Calculated properties

Q: What does PBE give for B6AlSb7 [Cm]?
A: The volume per atom is 19.9 Å³ per atom.

Task: estimate the PBEsol result for SrHF [F4̄3m].
Answer: volume per atom 16.0 Å³ per atom

Task: estimate the PET-MAD-S 1.6 (machine-learned potential) result for Cd2SSe [P3m1] (P3m1 order with 12% unlike pairs).
Answer: volume per atom 27.0 Å³ per atom

Task: estimate the PBE result for NbSiC₂ [R3m].
Answer: volume per atom 12.4 Å³ per atom